DFT results

Formula & Space group & Case & Method & V/N [Å^3/atom] \\
\hline
CdSnCl6 & R-3 & - & HSE06 & 25.6 \\
PdPtS4 & Pca21 & - & r²SCAN & 17.1 \\
In2PbMo2O8 & R-3m & - & PBEsol & 16.8 \\
NiPtCo6 & P4/nmm & - & r²SCAN & 11.5 \\
Mn5CoNi & R3m & (0001) biaxial strain, ε = +1% & r²SCAN+rVV10 & 10.4 \\
InBi3STe5 & Cm & - & BEEF-vdW & 37.2 \\
Ni6AgCu & C2/m & - & SevenNet-0 (machine-learned potential) & 11.8 \\
InAl2As3 & Imm2 & ε_[001] = +1%, uniaxial & SevenNet-0 (machine-learned potential) & 25.5 \\